Calculated properties

- intermetallic TiRuNiPt (Pmmm): r2SCAN cell volume per atom 13.5 Å³/atom
- calcium nickel antimonide Ca6NiSb2 (P-62m): r2SCAN cell volume per atom 29.6 Å³/atom
- rubidium manganese vanadium chloride RbMnVCl6 (P312): PBEsol magnetic moment per atom 0.78 μB per atom
- CaNi4O8 (R-3m), Sb substituting for Ni (site 1 of 2), 6.25% Sb: PBEsol D(E) averaged from about 0.4 eV below to about 0.4 eV above EF 0.440 states/eV per atom, spin polarization P close to the Fermi level 53.86 %, total magnetization of the cell 8.99 Bohr magnetons, maximum atom-resolved spin moment 1.065 Bohr magnetons
- Ti2TaMn (P4/mmm): r2SCAN D(E) averaged from about 0.2 eV below to about 0.2 eV above EF 0.816 states/eV per atom, mean Fermi speed 3.608 10⁵ m/s
- (1 0 1) intermetallic Zr3Pd2Al surface (P4/mmm), film thickness 11.7 Å: v2-sregTM D(E) averaged from about 0.2 eV below to about 0.2 eV above EF 0.853 states/eV per atom
- cadmium zinc sulfide CdZnS2 (Pmc21), (0 1 0) face, film thickness 20.6 Å: LDA conduction band minimum below the vacuum level 4.52 eV
- strontium platinum aluminum silicide Sr2Pt4Al3Si (C222), substitutional Ni impurity at the Al site (Ni_Al) (4-fold site), 1 of 9 replaced: r2SCAN (remark: doubtful) ΔE_sub 1.34 eV
- (11-20) intermetallic IrPd5 surface (P-6m2), film thickness 5.5 Å: HSE06 (remark: doubtful: it includes the strain energy of another functional's geometry) E_surf 1.67 J/m2
- Zr2InGa2 (P4/mbm), Si substituting for Ga, 12.5% Si: r2SCAN a-axis lattice constant 6.954 Å, c 3.979 Å, average distance from the impurity site to its closest neighbour 2.402 Å, relative change in volume per atom -0.570 %
- (1 0 0) intermetallic RhPt3 surface (I4/mmm), film thickness 5.8 Å: r2SCAN (remark: doubtful) D(E) averaged from about 0.2 eV below to about 0.2 eV above EF 1.746 states/eV per atom
- intermetallic Cu3In (I4/mmm): HSE06 calculated band gap 0.00 eV